DFT results

When the (010) surface of TaNbO5 [P21/m] (3.9 Å film) is calculated with DFT (LDA), the electron affinity is 4.28 eV.
We ran HSE06@PBE on the (100) surface of ordered GaP0.5As0.5 [Pmn2_1] (5.9 Å thick layer) and found that its electron affinity is 4.26 eV.
We ran DFT (PBEsol) on the (001) surface of AlN [Fm-3m] (10.1 Å film) and found that its electron affinity is 1.44 eV. In the lab, AlN (wurtzite, P63mc) shows an electron affinity of 1.9 eV (298 K).
We ran HSEsol on the (11-20) surface of CuPt-type In0.5Ga0.5As (8.3 Å thick layer) and found that its electron affinity is 3.71 eV.
We ran DFT (PBEsol) on a (101) film of Bi2O2Te (about 8 Å thick (on the ordered crystal's own axes), with Sb for the outermost Bi) and found that its electron affinity is 3.83 eV.
We ran DFT (r2SCAN) on a 2D sheet of AsBrZr [P3m1] (1 ML) (remark: doubtful) and found that its electron affinity is 3.49 eV.
When a 2D sheet of BN [P-6m2] (1 ML) is calculated with optB86b-vdW, the electron affinity is 1.70 eV. Measurements on BN (cubic, F-43m) find an electron affinity of -0.3 eV.
When the (110) surface of O4SiW [I4_1md] (8.7 Å thick layer) is calculated with RPBE, the electron affinity is 4.25 eV.